First-principles data

compound, symmetry, theory, result
ZrSbSe, Immm, HSE, calculated E_gap 0.0 eV
silver metaborate (AgBO2), #15, r²SCAN+rVV10 shifted to the HSE06 gap, static refractive index n(0) 1.86; ε∞ 3.48; refractive index n (λ = 589 nm) 1.90; zero-frequency electronic birefringence Δn(0) 0.049; birefringence value (Δn) at λ = 589 nm 0.055; Abbe no. 29
CsPb3Br7, #12, r²SCAN+rVV10, formation enthalpy -1.2 eV atom⁻¹
Nd2Fe2Si2C, #12, r²SCAN, plasma energy ħω_p 1.26 eV; √⟨v_F²⟩ 1.96 ×10⁵ m/s; ρλ 68.6 ×10⁻¹⁶ Ω m²; min. plasma freq. 1.11 eV; largest principal value of ωp 1.36 eV; product of bulk resistivity and mean free path (ρ0λ) along the optimal axis 60.9 ×10⁻¹⁶ Ω m²